Relaxed structures from a DFT study of Ni on Si's site at the 90° Shockley partial in Si (Fd-3m)

They can include metastable forms and reference structures, such as a clean host or a free molecule. Learned potentials proposed many of the starting structures, and made any amorphous part.

The defect in the dipole's cell (NiSi575), relaxed in r2SCAN:
576
Lattice="18.8433 -18.9121 -0.0004 21.0148 18.9121 -0.0003 0 0 15.3992" pbc="T T T"
Si 16.509 -15.38 0.038
Si 16.432 -13.015 0.016
Si 23.079 -12.994 0.04
Si 18.652 -12.22 0.021
Si 25.252 -12.16 0.04
Si 11.921 -9.875 0.006
Si 25.222 -9.828 0
Si 7.476 -6.659 0.038
Si 9.706 -5.79 0.034
Si 35.469 0.342 0.019
Si 35.297 2.718 0.017
Si 30.692 3.249 0.009
Si 32.933 6.624 0.007
Si 15.195 9.84 -0.001
Si 28.494 9.852 0.019
Si 21.754 12.208 0.03
Si 17.339 12.992 0.034
Si 23.969 12.996 0.036
Si 21.003 -16.155 0.078
Si 9.697 -3.373 0.058
Si 5.067 -2.749 0.092
Si 37.813 -0.41 0.068
Si 8.647 2.9 0.125
Si 4.336 3.566 0.089
Si 15.162 12.174 0.05
Si 17.244 15.342 0.073
Si 23.871 15.356 0.071
Si 19.411 16.161 0.062
Si 31.749 -2.856 0.151
Si 4.737 -0.394 0.243
Si 2.478 0.4 0.163
Si 31.003 -0.64 0.501
Si 9.094 0.621 0.524
Si 11.363 0.631 1.424
Si 28.891 -0.69 1.611
Si 15.745 -0.395 1.702
Si 13.149 -3.476 1.821
Si 19.891 -3.547 1.849
Si 15.45 -2.743 1.826
Si 22.36 -0.388 1.818
Si 18.008 0.394 1.774
Si 24.594 0.414 1.807
Si 18.282 2.745 1.832
Si 11.775 2.914 1.788
Si 20.519 3.547 1.848
Si 13.989 3.6 1.812
Si 13.08 -13.035 1.941
Si 15.306 -12.222 1.938
Si 21.932 -9.859 1.921
Si 15.288 -9.849 1.912
Si 28.518 -9.797 1.884
Si 17.519 -9.063 1.91
Si 24.127 -9.057 1.921
Si 10.813 -9.04 1.935
Si 30.734 -6.796 1.899
Si 17.554 -6.699 1.877
Si 24.139 -6.719 1.891
Si 10.827 -6.63 1.944
Si 26.34 -5.962 1.881
Si 13.084 -5.86 1.871
Si 19.786 -5.906 1.879
Si 26.374 -3.636 1.865
Si 28.575 -2.974 1.865
Si 22.123 -2.741 1.856
Si 24.944 2.755 1.863
Si 27.24 3.501 1.879
Si 14.05 5.939 1.855
Si 20.629 5.906 1.878
Si 27.325 5.871 1.898
Si 29.597 6.591 1.925
Si 16.256 6.706 1.878
Si 22.862 6.698 1.888
Si 9.684 6.8 1.871
Si 29.613 9.01 1.933
Si 16.277 9.051 1.918
Si 22.897 9.061 1.918
Si 11.903 9.803 1.89
Si 18.476 9.85 1.919
Si 25.129 9.846 1.926
Si 17.663 -16.156 1.97
Si 19.867 -15.363 1.986
Si 19.77 -13.007 1.952
Si 21.969 -12.212 1.956
Si 32.904 -5.968 1.976
Si 6.32 -5.889 1.967
Si 6.248 -3.516 2.003
Si 34.972 -2.763 1.997
Si 8.468 -2.649 2.018
Si 1.355 -0.405 2.047
Si 38.926 0.389 2.002
Si 31.932 2.649 1.992
Si 5.438 2.768 2.022
Si 34.156 3.504 1.956
Si 7.566 3.662 2.037
Si 7.506 5.993 1.971
Si 18.439 12.203 1.952
Si 25.107 12.216 1.955
Si 20.634 13.005 1.954
Si 20.528 15.363 1.986
Si 22.725 16.152 1.996
Si 32.839 -3.632 2.054
Si 34.521 -0.428 2.062
Si 5.812 0.422 2.186
Si 32.231 0.31 2.28
Si 8.09 -0.311 2.381
Si 12.378 -0.303 3.422
Si 27.99 0.303 3.566
Si 14.673 0.407 3.604
Si 12.028 -2.646 3.738
Si 19.066 -0.4 3.72
Si 25.71 -0.404 3.681
Si 21.311 0.409 3.747
Si 14.995 2.754 3.732
Si 10.773 3.762 3.739
Si 18.633 -9.847 3.841
Si 25.221 -9.829 3.85
Si 14.166 -9.054 3.834
Si 20.847 -9.054 3.841
Si 27.418 -9.055 3.814
Si 14.196 -6.672 3.801
Si 20.877 -6.696 3.811
Si 27.418 -6.737 3.808
Si 29.639 -6.063 3.815
Si 16.451 -5.905 3.798
Si 23.091 -5.894 3.813
Si 29.636 -3.762 3.799
Si 16.549 -3.541 3.76
Si 23.187 -3.538 3.787
Si 18.809 -2.753 3.772
Si 25.404 -2.751 3.781
Si 28.38 2.652 3.776
Si 21.597 2.759 3.778
Si 17.218 3.541 3.761
Si 23.856 3.553 3.791
Si 17.32 5.899 3.8
Si 23.966 5.914 3.813
Si 10.778 6.067 3.784
Si 12.998 6.743 3.788
Si 19.537 6.695 3.807
Si 26.22 6.684 3.825
Si 13.001 9.062 3.816
Si 19.57 9.053 3.838
Si 15.194 9.845 3.847
Si 21.784 9.849 3.845
Si 20.997 -16.155 3.916
Si 16.542 -15.356 3.896
Si 16.447 -12.996 3.868
Si 23.077 -12.996 3.887
Si 18.663 -12.208 3.872
Si 25.251 -12.162 3.89
Si 11.928 -9.857 3.86
Si 7.479 -6.663 3.883
Si 9.708 -5.792 3.881
Si 9.699 -3.374 3.906
Si 5.067 -2.747 3.934
Si 35.341 2.755 3.892
Si 30.717 3.371 3.897
Si 4.332 3.564 3.933
Si 30.713 5.785 3.875
Si 32.944 6.654 3.866
Si 26.253 9.061 3.85
Si 28.498 9.846 3.862
Si 15.161 12.181 3.894
Si 21.753 12.21 3.873
Si 17.338 13.003 3.879
Si 23.968 12.998 3.882
Si 17.236 15.356 3.914
Si 23.872 15.359 3.914
Si 19.413 16.162 3.917
Si 31.76 -2.878 3.997
Si 37.904 -0.397 3.962
Si 2.462 0.399 3.974
Si 35.628 0.393 3.967
Si 8.647 2.9 3.975
Si 4.727 -0.392 4.07
Si 31.309 -0.6 4.371
Si 9.095 0.621 4.372
Si 11.361 0.632 5.274
Si 29.073 -0.618 5.384
Si 15.745 -0.395 5.56
Si 18.007 0.395 5.641
Si 24.675 0.403 5.632
Si 11.774 2.915 5.639
Si 28.52 -9.794 5.736
Si 30.738 -6.782 5.75
Si 17.56 -6.691 5.729
Si 24.165 -6.693 5.741
Si 13.086 -5.854 5.722
Si 19.792 -5.9 5.732
Si 26.371 -5.924 5.73
Si 26.434 -3.587 5.707
Si 13.15 -3.473 5.673
Si 19.899 -3.541 5.703
Si 28.65 -2.901 5.703
Si 15.45 -2.741 5.679
Si 22.135 -2.736 5.709
Si 22.414 -0.387 5.658
Si 18.281 2.745 5.686
Si 24.972 2.75 5.704
Si 20.517 3.547 5.705
Si 27.273 3.486 5.709
Si 13.988 3.602 5.665
Si 14.049 5.943 5.711
Si 20.629 5.906 5.73
Si 27.337 5.865 5.741
Si 16.255 6.713 5.728
Si 22.861 6.7 5.741
Si 9.684 6.802 5.722
Si 11.904 9.815 5.741
Si 17.698 -16.14 5.824
Si 19.894 -15.348 5.837
Si 13.092 -13.014 5.795
Si 19.787 -12.992 5.802
Si 15.319 -12.209 5.791
Si 21.984 -12.197 5.806
Si 15.295 -9.838 5.764
Si 21.947 -9.843 5.771
Si 17.527 -9.054 5.762
Si 10.815 -9.026 5.788
Si 24.143 -9.037 5.771
Si 10.829 -6.621 5.796
Si 32.915 -5.967 5.831
Si 6.319 -5.885 5.81
Si 6.247 -3.512 5.847
Si 34.182 3.528 5.816
Si 7.506 5.994 5.821
Si 29.596 6.63 5.789
Si 29.61 9.034 5.793
Si 16.276 9.059 5.769
Si 22.897 9.063 5.767
Si 18.477 9.852 5.765
Si 25.128 9.851 5.777
Si 18.443 12.205 5.794
Si 25.107 12.221 5.803
Si 20.641 13.001 5.802
Si 20.541 15.356 5.83
Si 22.737 16.151 5.843
Si 32.855 -3.634 5.907
Si 34.991 -2.758 5.851
Si 8.468 -2.648 5.864
Si 1.422 -0.4 5.899
Si 39.036 0.414 5.857
Si 31.963 2.659 5.852
Si 5.434 2.769 5.869
Si 7.563 3.662 5.885
Si 34.621 -0.41 5.954
Si 5.8 0.421 6.025
Si 8.082 -0.31 6.223
Si 32.345 0.325 6.242
Si 12.37 -0.302 7.271
Si 28.101 0.321 7.397
Si 25.797 -0.392 7.521
Si 14.662 0.408 7.453
Si 16.456 -5.899 7.649
Si 16.556 -3.536 7.612
Si 23.218 -3.523 7.634
Si 18.819 -2.749 7.624
Si 25.444 -2.733 7.628
Si 12.024 -2.645 7.588
Si 19.101 -0.399 7.572
Si 21.369 0.404 7.598
Si 28.412 2.67 7.623
Si 14.993 2.751 7.581
Si 21.612 2.758 7.625
Si 17.214 3.543 7.61
Si 23.873 3.543 7.635
Si 10.77 3.765 7.59
Si 17.32 5.901 7.647
Si 10.778 6.072 7.636
Si 12.995 6.756 7.642
Si 16.574 -15.336 7.747
Si 16.468 -12.979 7.719
Si 23.085 -12.987 7.739
Si 18.681 -12.194 7.723
Si 25.258 -12.151 7.741
Si 11.934 -9.843 7.712
Si 18.646 -9.835 7.691
Si 25.231 -9.816 7.701
Si 14.173 -9.044 7.685
Si 20.86 -9.042 7.692
Si 27.427 -9.036 7.664
Si 14.201 -6.664 7.652
Si 20.893 -6.684 7.661
Si 27.436 -6.715 7.659
Si 7.472 -6.647 7.733
Si 29.654 -6.028 7.666
Si 23.109 -5.88 7.663
Si 9.705 -5.785 7.732
Si 29.668 -3.721 7.654
Si 35.382 2.775 7.739
Si 30.745 3.394 7.745
Si 30.725 5.808 7.723
Si 23.97 5.908 7.661
Si 19.537 6.697 7.655
Si 26.223 6.676 7.669
Si 32.957 6.671 7.719
Si 12.998 9.081 7.673
Si 19.573 9.053 7.684
Si 26.254 9.059 7.697
Si 21.787 9.85 7.695
Si 15.196 9.853 7.702
Si 28.489 9.87 7.711
Si 21.758 12.209 7.723
Si 17.352 12.996 7.726
Si 23.972 12.999 7.733
Si 21.011 -16.149 7.772
Si 9.695 -3.369 7.756
Si 5.072 -2.748 7.786
Si 38.014 -0.39 7.792
Si 2.494 0.406 7.838
Si 35.792 0.431 7.776
Si 8.643 2.902 7.824
Si 4.342 3.572 7.786
Si 15.169 12.192 7.753
Si 17.263 15.345 7.754
Si 23.876 15.358 7.765
Si 19.437 16.159 7.76
Si 31.803 -2.868 7.866
Si 4.746 -0.391 7.928
Si 9.083 0.622 8.222
Si 31.409 -0.59 8.322
Si 11.353 0.63 9.124
Si 29.158 -0.579 9.268
Si 15.742 -0.394 9.401
Si 13.148 -3.471 9.522
Si 15.448 -2.74 9.526
Si 22.48 -0.385 9.518
Si 18.004 0.397 9.474
Si 24.779 0.395 9.503
Si 18.283 2.747 9.53
Si 11.771 2.912 9.488
Si 13.985 3.599 9.512
Si 20.521 3.55 9.548
Si 13.114 -12.996 9.643
Si 15.336 -12.194 9.64
Si 15.305 -9.826 9.614
Si 21.955 -9.835 9.623
Si 28.526 -9.776 9.589
Si 10.815 -9.019 9.637
Si 17.535 -9.046 9.611
Si 24.152 -9.024 9.622
Si 17.568 -6.684 9.578
Si 24.181 -6.68 9.593
Si 30.744 -6.735 9.613
Si 10.828 -6.616 9.646
Si 13.086 -5.852 9.572
Si 19.803 -5.893 9.581
Si 26.388 -5.902 9.581
Si 26.466 -3.564 9.562
Si 19.917 -3.534 9.551
Si 28.681 -2.854 9.56
Si 22.16 -2.729 9.558
Si 24.988 2.749 9.554
Si 27.281 3.482 9.556
Si 14.05 5.938 9.556
Si 20.629 5.909 9.577
Si 27.339 5.865 9.589
Si 16.255 6.709 9.577
Si 22.862 6.699 9.587
Si 29.586 6.662 9.619
Si 9.688 6.816 9.573
Si 16.279 9.054 9.617
Si 22.898 9.062 9.617
Si 29.604 9.056 9.633
Si 11.904 9.849 9.598
Si 18.482 9.843 9.613
Si 25.129 9.847 9.627
Si 18.452 12.192 9.64
Si 17.708 -16.139 9.679
Si 19.902 -15.343 9.691
Si 19.793 -12.987 9.655
Si 21.99 -12.19 9.658
Si 6.318 -5.885 9.667
Si 32.929 -5.941 9.695
Si 6.245 -3.512 9.704
Si 35.031 -2.756 9.682
Si 8.466 -2.647 9.718
Si 34.814 -0.388 9.712
Si 39.065 0.416 9.724
Si 32.009 2.697 9.688
Si 5.438 2.774 9.724
Si 34.217 3.549 9.663
Si 7.567 3.669 9.738
Si 7.511 6.003 9.673
Si 25.107 12.219 9.656
Si 20.646 12.998 9.653
Si 20.548 15.353 9.682
Si 22.743 16.152 9.696
Si 32.885 -3.6 9.789
Si 1.442 -0.397 9.759
Si 5.801 0.424 9.889
Si 32.618 0.403 10.047
Si 8.082 -0.309 10.081
Si 12.371 -0.302 11.12
Si 14.666 0.407 11.3
Si 12.024 -2.645 11.438
Si 19.085 -0.398 11.401
Si 25.904 -0.4 11.423
Si 28.294 0.31 11.369
Si 21.342 0.407 11.413
Si 14.994 2.751 11.428
Si 10.771 3.763 11.438
Si 18.643 -9.838 11.542
Si 14.172 -9.044 11.534
Si 20.859 -9.042 11.542
Si 27.445 -9 11.515
Si 14.2 -6.664 11.501
Si 20.895 -6.683 11.511
Si 27.468 -6.664 11.513
Si 16.454 -5.9 11.496
Si 23.113 -5.876 11.513
Si 29.684 -5.92 11.528
Si 29.725 -3.571 11.538
Si 16.553 -3.537 11.457
Si 23.231 -3.519 11.487
Si 18.815 -2.749 11.464
Si 25.467 -2.728 11.488
Si 28.421 2.68 11.475
Si 21.61 2.758 11.468
Si 17.217 3.542 11.457
Si 23.873 3.545 11.477
Si 30.709 3.468 11.535
Si 17.321 5.899 11.496
Si 23.97 5.908 11.508
Si 30.714 5.856 11.538
Si 10.778 6.068 11.483
Si 12.996 6.747 11.484
Si 19.538 6.698 11.506
Si 26.224 6.674 11.518
Si 13.001 9.068 11.51
Si 19.572 9.055 11.539
Si 26.254 9.055 11.548
Si 15.198 9.843 11.549
Si 21.787 9.849 11.546
Si 21.01 -16.147 11.629
Si 16.57 -15.347 11.599
Si 16.462 -12.988 11.571
Si 23.091 -12.979 11.59
Si 18.676 -12.198 11.575
Si 25.265 -12.137 11.591
Si 11.934 -9.84 11.559
Si 25.246 -9.796 11.551
Si 7.474 -6.655 11.588
Si 9.705 -5.788 11.584
Si 9.695 -3.371 11.608
Si 5.068 -2.747 11.642
Si 35.818 0.395 11.646
Si 35.385 2.743 11.588
Si 4.343 3.576 11.639
Si 32.954 6.677 11.557
Si 28.493 9.858 11.569
Si 15.172 12.178 11.603
Si 21.756 12.208 11.577
Si 17.358 12.976 11.568
Si 23.97 12.998 11.586
Si 17.272 15.317 11.59
Si 23.873 15.358 11.621
Si 19.44 16.149 11.614
Si 31.874 -2.691 11.736
Si 38.036 -0.4 11.657
Si 2.479 0.405 11.712
Si 8.645 2.9 11.675
Si 4.737 -0.391 11.791
Si 9.088 0.621 12.074
Si 32.319 -0.348 12.298
Si 11.357 0.631 12.974
Si 15.745 -0.395 13.249
Si 22.414 -0.388 13.33
Si 18.007 0.395 13.319
Si 24.679 0.398 13.296
Si 11.773 2.913 13.337
Si 28.52 -9.791 13.432
Si 30.734 -6.775 13.437
Si 17.554 -6.701 13.426
Si 24.181 -6.676 13.442
Si 13.084 -5.856 13.422
Si 19.788 -5.906 13.427
Si 26.39 -5.889 13.436
Si 13.149 -3.474 13.371
Si 19.898 -3.544 13.393
Si 26.476 -3.543 13.431
Si 15.449 -2.741 13.375
Si 22.135 -2.738 13.396
Si 34.542 -0.537 13.374
Si 31.879 2.578 13.388
Si 18.283 2.745 13.379
Si 24.972 2.745 13.399
Si 20.52 3.548 13.395
Si 27.273 3.475 13.409
Si 13.988 3.599 13.361
Si 14.051 5.939 13.404
Si 20.629 5.907 13.427
Si 27.335 5.857 13.439
Si 16.257 6.707 13.427
Si 22.862 6.698 13.436
Si 9.684 6.804 13.418
Si 11.901 9.819 13.43
Si 17.693 -16.148 13.535
Si 19.89 -15.35 13.545
Si 13.06 -13.065 13.478
Si 19.787 -12.994 13.506
Si 15.294 -12.24 13.485
Si 21.985 -12.194 13.508
Si 15.281 -9.86 13.461
Si 21.953 -9.838 13.471
Si 17.516 -9.068 13.46
Si 10.813 -9.03 13.488
Si 24.151 -9.023 13.47
Si 10.827 -6.623 13.497
Si 32.91 -5.975 13.535
Si 6.318 -5.887 13.519
Si 28.695 -2.804 13.475
Si 35.022 -2.833 13.52
Si 29.165 -0.482 13.47
Si 34.125 3.45 13.475
Si 7.507 5.996 13.521
Si 29.593 6.623 13.482
Si 29.609 9.031 13.494
Si 16.279 9.052 13.468
Si 22.897 9.062 13.468
Si 18.478 9.85 13.469
Si 25.129 9.846 13.476
Si 18.444 12.203 13.503
Si 25.107 12.217 13.506
Si 20.642 12.997 13.508
Si 20.538 15.351 13.541
Si 32.857 -3.644 13.613
Si 6.246 -3.514 13.555
Si 8.466 -2.648 13.569
Si 1.41 -0.402 13.635
Si 39.015 0.403 13.613
Si 5.437 2.77 13.575
Si 7.566 3.664 13.587
Si 22.733 16.15 13.553
Si 5.803 0.422 13.742
Si 8.084 -0.31 13.933
Ni 31.134 0.526 13.957
Si 12.376 -0.303 14.969
Si 14.67 0.407 15.149
Si 27.825 0.32 15.22
Si 14.193 -6.678 15.349
Si 16.448 -5.908 15.346
Si 16.55 -3.543 15.306
Si 23.179 -3.546 15.331
Si 18.812 -2.753 15.314
Si 25.391 -2.756 15.335
Si 12.026 -2.646 15.288
Si 19.081 -0.401 15.252
Si 25.6 -0.406 15.269
Si 21.338 0.406 15.266
Si 14.995 2.751 15.278
Si 21.604 2.757 15.318
Si 17.218 3.54 15.307
Si 23.865 3.545 15.326
Si 10.772 3.763 15.287
Si 17.322 5.898 15.347
Si 10.778 6.068 15.331
Si 12.996 6.747 15.333
Si 18.627 -9.857 15.389
Si 14.16 -9.064 15.382
Si 20.842 -9.06 15.389
Si 27.418 -9.054 15.361
Si 20.873 -6.702 15.357
Si 27.418 -6.736 15.358
Si 29.639 -6.076 15.365
Si 23.086 -5.899 15.359
Si 29.646 -3.779 15.374
Si 28.326 2.641 15.364
Si 30.708 5.73 15.391
Si 23.968 5.908 15.357
Si 19.538 6.696 15.356
Si 26.223 6.675 15.367
Si 12.998 9.068 15.358
Si 19.571 9.054 15.389
Si 26.253 9.055 15.397
Si 21.785 9.848 15.397
